First-principles data

LaBO3 in P-1 / r2SCAN meta-GGA / O 2p orbital occupancy per atom: 4.8 / O 2p-band center vs. VBM (occupied states): -2.25 eV
CoMgBiO<sub>5</sub> in P2<sub>1</sub>/c, monoclinic / r2SCAN+U / Bi 6s orbital occupancy per atom: 1.0 / Bi 6s-band center vs. VBM (occupied states): -9.11 eV / Bi 6p orbital occupancy per atom: 1.1 / Bi 6p-band center vs. VBM (occupied states): -4.18 eV / Co 3d orbital occupancy per atom: 6.8 / Co 3d-band center vs. VBM (occupied states): -4.39 eV
Fe<sub>2</sub>SrB<sub>6</sub> in Immm, orthorhombic / r2SCAN meta-GGA / Fe 3d orbital occupancy per atom: 6.7 / E<sub>F</sub>-referenced center of mass of the occupied Fe 3d partial DOS: -3.01 eV / B 2p orbital occupancy per atom: 2.6 / E<sub>F</sub>-referenced center of mass of the occupied B 2p partial DOS: -5.01 eV
AuRhFe<sub>2</sub> in I4/mmm, tetragonal / r2SCAN meta-GGA / Fe 3d orbital occupancy per atom: 6.6 / E<sub>F</sub>-referenced center of mass of the occupied Fe 3d partial DOS: -3.17 eV / Rh 4d orbital occupancy per atom: 8.5 / E<sub>F</sub>-referenced center of mass of the occupied Rh 4d partial DOS: -2.60 eV / Au 5d orbital occupancy per atom: 9.6 / E<sub>F</sub>-referenced center of mass of the occupied Au 5d partial DOS: -5.44 eV